First-principles data

When C on the O site near the a-SiO₂/a-InGaZnO₄ heterointerface (interface model 2) (6.6 Å into the amorphous InGaZnO4 from interface 1) is calculated with HSE06 (remark: one site in one model; one charge is only metastable; includes a wider rearrangement of the stack; an unsure charge correction; this method missed its lab check), the E_t − E_v (+4/+3), a-InGaZnO₄ is 4.26 eV.

We ran HSE06 on oxygen vacancy with incorporated nitrogen near the interface between amorphous Al₂O₃ and the amorphous InGaZnO₄ beneath it (6.4 Å into the amorphous InGaZnO4 from interface 1) (remark: one site in one model; the glass itself may hold the carrier; the passivant doesn't stay bonded at the defect; includes a wider rearrangement of the stack; this method missed its lab check) and found that its E_t − E_v (+4/+3), a-InGaZnO₄ is 0.82 eV.

When interstitial H near the a-HfO₂/a-InGaZnO₄ interface (1.9 Å into the amorphous InGaZnO4 from interface 1, bonded to 1 O at charge +1, bonded to 1 O at charge -1) is calculated with HSE06 (remark: one site in one model; one charge is only metastable; the H stays a proton, with its electrons on the stack's own atoms; a charge may be bound only by the small cell; its depth differs with its charge; this method missed its lab check), the E_t − E_v (+1/0), a-InGaZnO₄ is 3.72 eV, the conduction band minimum of amorphous InGaZnO₄ minus the (+1/0) charge transition level is -1.09 eV, the E_t − E_v (+1/0), a-HfO₂ is 3.46 eV and the conduction band minimum of amorphous HfO₂ minus the (+1/0) charge transition level is 2.09 eV.